DFT results

At the ωB97M-V//r2SCAN+rVV10 level, the reaction Al* + F* + H2(g) → AlH* + HF(g) at a top Al atom (originally bonded to 3 F and 3 O) on fluorinated α-Al2O3 (0001) surface with an F coverage of 10.2 nm⁻² (reconstructed surface, 1.37 nm² cell) (remark: not checked against measurements; a state may be metastable; the starting site has a lower form; the surface has many rebuilt forms, and lower ones may exist) shows a ΔE_rxn for the ligand-uptake step of 1.75 eV.
At the optB88-vdW//rev-vdW-DF2 level, CpH* on CoAl(110) (Al/Co termination) (remark: the same calculation in rev-vdW-DF2 missed its lab check on binding energies) shows a ΔG_ads (harmonic approximation, 200 °C, 10 Pa) of -0.42 eV, a ΔG_ads (harmonic approximation, 300 °C, 10 Pa) of -0.14 eV and a ΔG_ads (harmonic approximation, 400 °C, 10 Pa) of 0.14 eV.